First-principles data

At the RPBE//rev-vdW-DF2 level, TiBr4 adsorbed on the N/Ti termination of TiN(100) (remark: the same calculation in rev-vdW-DF2 missed its lab check) shows an adsorption energy (negative if bound) of -1.94 eV and a formation energy (against Ti(s), HBr(g) and H2(g)) of -6.70 eV.
According to DFT (r2SCAN), InP (F-43m, #216) (under a constant hydrostatic tension of 2 GPa, in tension along [100], other stresses relaxed, stress and strain counted from the hydrostatic state) has a stiffness of the softest long-wavelength acoustic wave (at 30% tensile strain) of 3.3 GPa.
At the ωB97X-D3(BJ) level, gaseous SiMe3(StBu)⁻ (doublet, in loosely held pieces, anion of: (tert-butanethiolato)trimethylsilane) shows a zero-point energy of 6.271 eV.
According to B3LYP-D4/C-PCM, the transition state in the aqueous oxidation of the Si-Si bond of SiH2(SiH3)-SiH3 (a cluster model of silicon) by Cl2 (3 further explicit waters, etchant at 1 mol/L, one-step oxidation; at this point: Si-O forms, Si-Cl forms, Si-Si breaks, Cl-Cl breaks and 2 H transfers) has a Si-Si distance (bond to the leaving group) of 2.527 Å, a magnitude of the imaginary frequency of 221 cm-1, a Si-O distance (forming bond) of 2.669 Å and an angle between the forming bond and the bond to the leaving group of 165 degrees.
At the RPBE//rev-vdW-DF2 level, AlCl2I adsorbed on the Al/Co termination of CoAl(110) (remark: the same calculation in rev-vdW-DF2 missed its lab check; a pose with a barely broken bond is lower; some starts fell apart, so it may be short-lived) shows an adsorption energy (negative if bound) of -1.37 eV and a formation energy (against Al(s), HCl(g), HI(g) and H2(g)) of -4.18 eV.
At the RPBE//r2SCAN+rVV10 level, the reaction O-H* + SiHCl3 → O-SiHCl2* + HCl (first ligand exchange) on hydroxylated α-Al2O3(0001), with 15.3 bridging OH per nm² (1.37 nm² cell) (remark: not checked against measurements) shows an adsorption energy before reaction (negative if bound) of 0.22 eV, a reaction energy (from the separated reactants to the separated products) of 0.50 eV and a reaction energy (from the separated reactants to the separated products, at the best site found) of 0.30 eV.
According to scalar-relativistic PBE0, an isolated neutral F–Cr atom pair (lowest electronic state found, relative to the separate atoms) (remark: not checked against measurements) has an interaction energy (1.5 Å apart) of -3.282 eV.
At the ωB97M-V//ωB97X-D3(BJ) level, the gas-phase dissociative ionization e⁻ + Ti(tBu)Cl3 → TiCl3 + tBu⁺ + 2 e⁻ (remark: not checked against measurements) shows a thermochemical threshold energy at 0 K of 8.46 eV.
According to rev-vdW-DF2, surface-bound Mo(CO)2 on (001)-oriented, Mo/N-terminated beta-phase Mo2N (remark: the surface itself rearranges) has a net Bader charge on the adsorbate of -1.39 e, a work function change on adsorption (one adsorbate per 1.08 nm²) of 0.13 eV and a highest harmonic wavenumber of the adsorbate of 1160 cm-1.
According to CCSD(T)//ωB97X-D3(BJ), the gas-phase dissociative electron attachment e⁻ + SnH3(iPr) → SnH3⁻ + iPr (remark: not checked against measurements) has a thermochemical threshold energy at 0 K of 0.75 eV.
At the PBE0-D3(BJ)//ωB97X-D3(BJ) level, the reactant complex of the gas-phase reaction HfCpCl3 + SiH3OH → Hf(OSiH3)CpCl2 + HCl (singlet; second reactant: a molecular model of a lone silanol, in its smallest model; surface modeled: silica) (remark: not checked against measurements) shows an enthalpy at 298 K relative to the separated reactants of -42.1 kJ/mol.
According to ωB97M-V/SMD//B3LYP-D4 with no outer waters, [Sc(C3H2O4)(H2O)4]⁺(aq) (octahedral, singlet, ligand bound by 2 carboxyl O; ligand, in any protonation state: malonate) has an intrinsic atomic orbital charge on Sc of 1.47 e, an intrinsic atomic orbital charge on the malonate ligand of -1.28 e, a mean intrinsic atomic orbital charge per water ligand of 0.20 e and an intrinsic atomic orbital charge on the most positive H of 0.449 e.
At the B3LYP-D4/C-PCM level, the fourth transition state in the aqueous cleavage of the Si-N bond of Si(NH2)2F-NHSiH3 (a cluster model of silicon nitride) by water (helped by acetic acid) (3 further explicit waters, etchant at 1 mol/L, associative path; at this point: Si-N breaks) shows a Si-N distance (bond to the leaving group) of 2.486 Å and a magnitude of the imaginary frequency of 119 cm-1.
According to r2SCAN with HSE06 band edges, Cl_O in bixbyite In2O3 (Ia-3, #206) (with the pure elements as reservoirs) (remark: not converged with the cell's size; not checked against measurements) has a formation energy with Fermi level in mid gap of 1.31 eV and a most stable charge with Fermi level in mid gap of 1 e.
At the a collision-limit estimate on ωB97M(2)//PBE0-D3(BJ) with Lindemann falloff level, the gas-phase reaction Mo(CH2CHCH2)Cp(CO)2 → MoCp(CO)2 + CH2CHCH2 (remark: not checked against measurements; a ground state's spin is unsure) shows a log10 of an upper bound on the rate constant in s⁻¹ (300 °C, in 100 Pa of N2) of -12.4.
At the r2SCAN+rVV10 level, the reaction Mo(MeCp)(CO)2(NO) → Mo(MeCp)(CO)2* + NO* (Mo(MeCp)(CO)2(NO) = dicarbonyl(methylcyclopentadienyl)(nitrosyl)molybdenum) on clean Co(0001) (0.84 nm² cell) (remark: other bonds change too) shows a Mo-N distance at the transition state (a bond that the reaction breaks) of 2.81 Å and a lower bound on the transition state's imaginary frequency of 65 cm-1.
According to ωB97X-D3(BJ), gaseous PtCl3 (name: platinum trichloride) has a shortest Pt-Cl distance (center to ligand) of 2.193 Å, a longest Pt-Cl distance (center to ligand) of 2.208 Å, a smallest Cl-Pt-Cl angle of 94 degrees and a largest Cl-Pt-Cl angle of 171 degrees.
According to r2SCAN + transition-state theory with r2SCAN vibrations, the Pd adatom on the Pd/Si-terminated (0001) surface of Fe2P-type Pd2Si (ideal cut, lowest-energy termination) (remark: this method missed its lab check on pure metals' adatoms; the vibrations may not be converged with the k-points; the crystal distorts easily, so it may depend on the cell; may be far off, as the crystal is nearly unstable) has a log10 of the defect's own diffusion coefficient in cm²/s at 300 °C of -7.7, a log10 of the surface mass-transport diffusivity δD in cm³/s at 100 °C (stoichiometric crystal) of -26.1, a log10 of the surface mass-transport diffusivity δD in cm³/s at 300 °C (stoichiometric crystal) of -20.8 and a log10 of the surface mass-transport diffusivity δD in cm³/s at 400 °C (stoichiometric crystal) of -19.2.
At the hybrid DFT (HSE06) level, Bi on Ga's site in alpha-Ga2O3 (R-3c) (remark: spin-orbit coupling matters here, and is left out; the host's gap may be too narrow) shows a transition level above valence band (+2/0) of 2.40 eV and a transition level below conduction band (+2/0) of 2.24 eV.
According to RPBE, Cr_W in W (Im-3m, #229) (remark: the same calculation in PBEsol missed its lab check) has an isotropic principal value of the elastic dipole (positive if it expands the crystal) of -6.8 eV.
At the RPBE//rev-vdW-DF2 level, Rh(EtCp)(cod) adsorbed on Rh(211) (cod: 1,5-cyclooctadiene) (remark: the same calculation in rev-vdW-DF2 missed its lab check; some starts fell apart, so it may be short-lived) shows an adsorption energy (negative if bound) of 0.31 eV and a formation energy (against Rh(s), CH4(g) and H2(g)) of 17.66 eV.
According to rev-vdW-DF2, parallel bilayer InSe with AbbA BccB stacking (at -2% biaxial strain, sites lettered from the bottom, anions in capitals) (remark: not checked against measurements) has an electrostatic potential step (vacuum above minus below) of -15.4 mV, an interlayer shear mode of rigid layers of 12.3 cm-1, an interlayer breathing mode of rigid layers of 22.7 cm-1 and a mean electrostatic potential at the upper layer's atoms minus the lower's of -15.1 mV.
According to DFT (r2SCAN), a Zn atom (neighbours O at 1.89, 1.90, 2.02 and 2.10 Å; nearest metal Ga at 2.73 Å; 2.56 Å from the defect) at interstitial H (charge +1; as a hydroxyl; nearest metals Ga at 2.4 Å, Zn at 2.4 Å, Zn at 2.6 Å, Zn at 2.9 Å and Zn at 3.2 Å) in amorphous InGaZnO4 cooled from the melt at 270 K/ps (remark: not checked against measurements; a learned potential made the glass; without the cell's charged background, about 0.2 eV higher per unit of positive charge; with the core hole its sign may differ) has an initial-state Zn 1s binding-energy shift (relative to its element's mean in the defect-free film) of 0.23 eV and an initial-state Zn 1s binding-energy shift (relative to the same atom without the defect) of 0.50 eV.
According to LAK on r2SCAN geometries, an In atom (neighbours O at 2.10, 2.10, 2.11, 2.16 and 2.28 Å; nearest metal Zn at 2.91 Å; 2.39 Å from the defect) at an O vacancy (charge +1; the missing O was bonded to 1 In, 2 Ga and 1 Zn; nearest metals Ga at 1.8 Å, In at 2.4 Å, Ga at 2.4 Å, Zn at 2.4 Å and Ga at 3.5 Å) in amorphous In-Ga-Zn oxide (In:Ga:Zn = 1:2:1) (remark: not checked against measurements; a learned potential made the glass; the isotropic part lacks core polarization; this form is never the stable one in HSE06) has an isotropic ¹¹⁵In hyperfine coupling of 76.0 MHz, a principal ¹¹⁵In hyperfine value (smallest in size) of 68.0 MHz, a principal ¹¹⁵In hyperfine value (middle in size) of 69.0 MHz and a principal ¹¹⁵In hyperfine value (largest in size) of 91.0 MHz.
At the HSE06 on r2SCAN geometries level, an O atom (neighbours Ga at 1.85 Å (which has 4 O), Zn at 2.05 Å (5 O), In at 2.24 Å (6 O); 3.04 Å from the defect) at an O vacancy (charge +1; the missing O was bonded to 1 In and 2 Ga; nearest metals Ga at 1.7 Å, In at 2.1 Å, Ga at 2.3 Å, Ga at 3.2 Å and Ga at 3.7 Å) in amorphous 2:3:1 indium-gallium-zinc oxide (remark: a learned potential made the glass; this form is never the stable one in HSE06) shows a net s spin on the atom (in its PAW sphere) of 0.006 electrons and a net p spin on the atom (in its PAW sphere) of 0.041 electrons.
At the detailed balance with unit sticking on rev-vdW-DF2 level, SiH3Br adsorbed on Si-terminated NbSi2(10-12) (remark: this method missed its lab check on binding energies) shows a log10 of the desorption rate constant in s⁻¹ (200 °C) of 6.2, a log10 of the desorption rate constant in s⁻¹ (300 °C) of 8.0 and a log10 of the desorption rate constant in s⁻¹ (400 °C) of 9.2.
According to PBEsol + transition-state theory with r2SCAN vibrations, Ti_i in Al3Ti (I4/mmm, #139) (D022 structure) (remark: the same calculation in r2SCAN missed its lab check on diffusion in compounds; its lowest form is Ti on Al's site plus Al interstitial) has a log10 of the defect's own diffusion coefficient in cm²/s at 300 °C (along c) of -17.5.
At the rev-vdW-DF2 level, *MoO2F → *MoOF + *O over Mo(321) (remark: this method puts whole depositions too far uphill) shows a reaction energy (each species adsorbed separately) of -0.37 eV.
According to optB88-vdW//r2SCAN+rVV10, the reaction [C4H12NSi]* + Mo(cht)(CO)3 → [C4H12NSi]Mo(cht)(CO)2* + CO (Mo(cht)(CO)3 = tricarbonyl(cycloheptatriene)molybdenum) at a full inhibitor layer of bis(dimethylamino)dimethylsilane (bound by SiMe2(NMe2)2 + H* → SiC4H12N* + C2H7N; 2.1 per nm²) on amorphous SiO2 with 4.1 OH per nm² (1.45 nm² cell) (remark: not checked against measurements; from a constrained structure, not a true saddle; one patch of a glass that a learned potential made; the reference layer relaxed to a lower form; the slab has a lower form) has a transition-state energy (relative to the separated reactants) of 0.59 eV and an activation barrier (from the adsorbed state) of 1.68 eV.
At the DFT (r2SCAN) level, a freestanding 0.21 nm (110) film of RuSi (Pm-3m, #221) (1 atomic layer) (remark: this method missed its lab check on elements' work functions; magnetic here, unlike the bulk, perhaps spuriously) shows a work function of 4.66 eV.
According to hybrid DFT (HSE06), N_Si–C_Si in diamond cubic Si (Fd-3m, #227) (charge 0, spin 1/2, about C3v symmetry, nucleus: Si with 4 Si at 2.35 to 2.36 Å, 4.03 Å from the atom with the most spin, mean of 3 alike) (remark: sensitive to the k-mesh; the isotropic part lacks core polarization) has a principal ²⁹Si hyperfine value (smallest in size) of 4.04 MHz, a principal ²⁹Si hyperfine value (middle in size) of 5.14 MHz and a principal ²⁹Si hyperfine value (largest in size) of 5.60 MHz.
At the ωB97M-V/C-PCM//B3LYP-D4 level, the aqueous cleavage of the Ge-Ge bond of GeH(GeH3)F-GeH3 (a cluster model of germanium) by F⁻ (3 further explicit waters, etchant at 1 mol/L, associative path) (remark: this method missed its lab check; in ωB97M-V/SMD it lies below a neighboring minimum, so is no barrier from that side) shows a Gibbs energy of the second transition state relative to the separated reactants (Ge-O forms and Ge-Ge breaks, 25 °C) of 109.2 kJ/mol.